Calculated properties

At the DFT-HSE06 level, the Rh2O3(II)-type Ga2O3(010) surface (t_film = 5.0 Å) shows an average nearest-neighbor distance of 1.869 Å, a geometric slab thickness excluding atomic radii of 4.159 Å and a shortest nearest-neighbor distance of 1.791 Å. According to DFT-r2SCAN, the monoclinic PtPdIn(010) surface [No. 12] (t_film = 4.1 Å) has an average nearest-neighbor distance of 2.742 Å, a geometric slab thickness excluding atomic radii of 2.370 Å and a shortest nearest-neighbor distance of 2.729 Å. At the DFT-r2SCAN level, the monoclinic BaCaZn(110) surface [No. 12] (t_film = 8.5 Å) shows an average nearest-neighbor distance of 2.998 Å, a geometric slab thickness excluding atomic radii of 7.633 Å and a shortest nearest-neighbor distance of 2.440 Å. At the DFT-PBEsol level, a (010) film of CaMg5Sn6 (about 14 Å thick ({110} on the underlying tetragonal axes), with Ag for the outermost Mg) shows an average nearest-neighbor distance of 3.016 Å, a thickness between the outermost atoms of 11.91 Å and a substituent–host NN distance in the slab of 2.860 Å. According to DFT-r2SCAN, the rhombohedral YZrN2(10-10) surface [No. 166] (t_film = 9.5 Å) has an average nearest-neighbor distance of 2.194 Å, a geometric slab thickness excluding atomic radii of 8.597 Å and a shortest nearest-neighbor distance of 1.968 Å. According to DFT-r2SCAN, the (001) surface of Sc5CN4 [I4/m] (6.7 Å film) has an average nearest-neighbor distance of 2.211 Å, a geometric slab thickness excluding atomic radii of 4.509 Å and a shortest nearest-neighbor distance of 2.198 Å. According to DFT-r2SCAN, the orthorhombic NbPtGe(001) surface [No. 62] (t_film = 7.5 Å) has an average nearest-neighbor distance of 2.554 Å, a geometric slab thickness excluding atomic radii of 6.240 Å and a shortest nearest-neighbor distance of 2.446 Å. According to DFT-r2SCAN, the tetragonal Ag8In(001) surface [No. 139] (t_film = 6.2 Å) has an average nearest-neighbor distance of 2.882 Å, a geometric slab thickness excluding atomic radii of 4.385 Å and a shortest nearest-neighbor distance of 2.867 Å. According to DFT-r2SCAN, the (11-20) surface of ZrCo2P2 [P-3m1] (7.3 Å film) has an average nearest-neighbor distance of 2.231 Å, a geometric slab thickness excluding atomic radii of 5.641 Å and a shortest nearest-neighbor distance of 2.100 Å. According to DFT-r2SCAN, the monoclinic NbWGe2Si2(100) surface [No. 12] (t_film = 12.2 Å) has an average nearest-neighbor distance of 2.601 Å, a geometric slab thickness excluding atomic radii of 10.87 Å and a shortest nearest-neighbor distance of 2.490 Å. At the DFT-HSE06 level, the cubic SrSnF6(001) surface [No. 225] (t_film = 17.5 Å) shows an average nearest-neighbor distance of 2.018 Å, a geometric slab thickness excluding atomic radii of 17.13 Å and a shortest nearest-neighbor distance of 1.905 Å. According to DFT-r2SCAN, the (10-11) surface of Cu6Zn [R-3] (4.2 Å film) has an average nearest-neighbor distance of 2.437 Å, a geometric slab thickness excluding atomic radii of 3.287 Å and a shortest nearest-neighbor distance of 2.413 Å.